First-principles data

When the gas-phase reaction Ca(OMe)2 → CaH(OMe) + HCHO is calculated with r2SCAN-D4//PBE0-D3(BJ) (remark: not checked against measurements), the 298 K reaction enthalpy is 258.9 kJ/mol.
When the gas-phase reaction BH2OC(CH3)(CHC(CH3)(O)) → CH3C(O)CHCCH2 + BH2OH is calculated with rev-vdW-DF2//PBE0-D3(BJ) (remark: not checked against measurements), the ΔHr(T = 298 K) is 205.4 kJ/mol.
When the gas-phase reaction GaH2(NEtMe) → GaH2(NHMe) + C2H4 is calculated with CCSD(T)//PBE0-D3(BJ) (remark: not checked against measurements), the 298 K reaction enthalpy is 76.0 kJ/mol.
We ran PBE0-D3(BJ) on the gas-phase reaction Ta(OMe)5 + H2 → TaH(OMe)4 + MeOH (remark: not checked against measurements) and found that its 298 K reaction enthalpy is 110.7 kJ/mol and its reaction entropy at a temperature of 298 K and a pressure of 1 bar is 45 J/(mol K).
We ran PW6B95-D3(BJ)//ωB97X-D3(BJ) on the gas-phase reaction Hf(CH3O)3Cp + Si(OH)(CH3)(OSiH3)2 → Hf(OSi(CH3)(OSiH3)2)(CH3O)3 + CpH (second reactant: a molecular model of a silanol beside a methyl; surface modeled: a low-k organosilicate) (remark: not checked against measurements) and found that its ΔHr(T = 298 K) is -23.5 kJ/mol.
When the gas-phase reaction PH2(nPr) → PH3 + propene is calculated with r2SCAN-D4//PBE0-D3(BJ) (remark: not checked against measurements), the 298 K reaction enthalpy is 92.0 kJ/mol.
We ran r2SCAN-D4//PBE0-D3(BJ) on the gas-phase reaction Mo(OiPr)6 + NH3 → Mo(NH2)(OiPr)5 + iPrOH (remark: not checked against measurements) and found that its 298 K reaction enthalpy is 58.4 kJ/mol.
We ran CCSD(T)//ωB97X-D3(BJ) on the gas-phase ligand exchange MoO2Br2 + Zn(C2H5)2 → MoO2(C2H5)Br + Zn(C2H5)Br (remark: not checked against measurements) and found that its ΔHr(T = 298 K) is -55.7 kJ/mol.
We ran PW6B95-D3(BJ)//ωB97X-D3(BJ) on the gas-phase silylation Ir(acac)(CO)2 + Si2H6 → Ir(SiH3)(CO)2 + SiH3OC(CH3)(CHC(CH3)(O)) (acac: acetylacetonate) (remark: not checked against measurements) and found that its ΔHr(T = 298 K) is 83.1 kJ/mol.
We ran ωB97M-V//ωB97X-D3(BJ) on the gas-phase reaction SiCl(CH3)3 + Si(OH)(OSiH3)3 → Si(CH3)3(OSi(OSiH3)3) + HCl (second reactant: a molecular model of a lone silanol; surface modeled: silica) (remark: not checked against measurements) and found that its ΔHr(T = 298 K) is -20.6 kJ/mol, its Gibbs free energy of reaction at 100 °C and 1 bar is -3.1 kJ/mol, its Gibbs free energy of reaction at 200 °C and 1 bar is 2.4 kJ/mol, its Gibbs free energy of reaction at 300 °C and 1 bar is 8.0 kJ/mol and its Gibbs free energy of reaction at 400 °C and 1 bar is 13.6 kJ/mol.
When the gas-phase reaction AlMe2(OiPr) + HF → AlMe2F + iPrOH is calculated with PBE0-D3(BJ) (remark: not checked against measurements), the 298 K reaction enthalpy is -49.5 kJ/mol and the reaction entropy at a temperature of 298 K and a pressure of 1 bar is 36 J/(mol K).
We ran PBE0-D3(BJ) on the gas-phase reaction BMe2(StBu) → BMe2(SH) + Me2C=CH2 (remark: not checked against measurements) and found that its 298 K reaction enthalpy is 76.0 kJ/mol and its reaction entropy at a temperature of 298 K and a pressure of 1 bar is 182 J/(mol K).
When the gas-phase reaction SiH3(NSi2H6) + NH3 → SiH3(NH2) + disilazane (NSi2H6: disilylamido) is calculated with CCSD(T)//PBE0-D3(BJ) (remark: not checked against measurements), the 298 K reaction enthalpy is 16.8 kJ/mol.
We ran r2SCAN-D4//ωB97X-D3(BJ) on the gas-phase reaction HfCp2Cl2 + SiH(OSiH3)3 → HfHCp2Cl + SiCl(OSiH3)3 (second reactant: a molecular model of a hydride; surface modeled: silica) (remark: not checked against measurements) and found that its ΔHr(T = 298 K) is 63.4 kJ/mol.
We ran PBE0-D3(BJ) on the gas-phase reaction Pd(acac)2 + NH3 → Pd(NH2)(acac) + Hacac (acac: acetylacetonato) (remark: not checked against measurements) and found that its 298 K reaction enthalpy is 160.7 kJ/mol and its reaction entropy at a temperature of 298 K and a pressure of 1 bar is 70 J/(mol K).
We ran r2SCAN-D4//ωB97X-D3(BJ) on the gas-phase ligand exchange SiH2Cl2 + SiH2Cl2 → SiHCl3 + SiH3Cl (remark: not checked against measurements) and found that its ΔHr(T = 298 K) is -0.5 kJ/mol.
When the gas-phase reaction SeH(NEtMe) → SeH2 + MeN=CHMe is calculated with CCSD(T)//PBE0-D3(BJ) (remark: not checked against measurements), the 298 K reaction enthalpy is 0.2 kJ/mol.
When the gas-phase reaction SiMe(NMe2)3 + NH3 → SiMe(NH2)(NMe2)2 + HNMe2 is calculated with PBE0-D3(BJ) (remark: not checked against measurements), the 298 K reaction enthalpy is 4.9 kJ/mol and the reaction entropy at a temperature of 298 K and a pressure of 1 bar is 30 J/(mol K).
We ran ωB97M(2)//PBE0-D3(BJ) on the gas-phase reaction Mo(N(CH3)2)4 → MoH(N(CH3)2)3 + CH3NCH2 (remark: not checked against measurements; a ground state's spin is unsure) and found that its ΔHr(T = 298 K) is 197.4 kJ/mol.
We ran ωB97M-V//ωB97X-D3(BJ) on the protolytic cleavage of a ligand from ScCl3 by (CH3)3CNH2 yielding Sc((CH3)3CNH)Cl2 and HCl in the gas phase (remark: this method missed its lab check on transition metals' reaction enthalpies) and found that its ΔHr(T = 298 K) is 84.2 kJ/mol, its Gibbs free energy of reaction at 100 °C and 1 bar is 93.7 kJ/mol, its Gibbs free energy of reaction at 200 °C and 1 bar is 96.5 kJ/mol, its Gibbs free energy of reaction at 300 °C and 1 bar is 99.2 kJ/mol and its Gibbs free energy of reaction at 400 °C and 1 bar is 101.9 kJ/mol.
When the gas-phase insertion In(CH3)3 + SiF2 → In(SiF2CH3)(CH3)2 is calculated with ωB97M-V//ωB97X-D3(BJ), the ΔHr(T = 298 K) is -167.6 kJ/mol, the Gibbs free energy of reaction at 100 °C and 1 bar is -108.2 kJ/mol, the Gibbs free energy of reaction at 200 °C and 1 bar is -91.9 kJ/mol, the Gibbs free energy of reaction at 300 °C and 1 bar is -75.7 kJ/mol and the Gibbs free energy of reaction at 400 °C and 1 bar is -59.6 kJ/mol.
We ran ωB97M-V//PBE0-D3(BJ) on the gas-phase reaction SiH3(GeH3) → SiH2 + GeH4 and found that its 298 K reaction enthalpy is 233.3 kJ/mol, its Gibbs free energy change of the reaction at 298 K and 1 bar is 194 kJ/mol, its Gibbs free energy change of the reaction at 500 K and 1 bar is 167 kJ/mol and its Gibbs free energy change of the reaction at 700 K and 1 bar is 141 kJ/mol.
When the gas-phase reaction Si(OMe)3(OEt) → Si(OH)(OMe)3 + C2H4 is calculated with ωB97M(2)//PBE0-D3(BJ) (remark: not checked against measurements), the 298 K reaction enthalpy is 57.5 kJ/mol.
We ran PBE0-D3(BJ)//ωB97X-D3(BJ) on the gas-phase abstraction Ir(MeCp)(chd) + NH2 → Ir(cyclo[CH2CHCHCHCHCH])(MeCp) + NH3 (chd: 1,3-cyclohexadiene) (remark: the same calculation in ωB97M-V missed its lab check on transition metals' reaction enthalpies) and found that its ΔHr(T = 298 K) is -73.9 kJ/mol.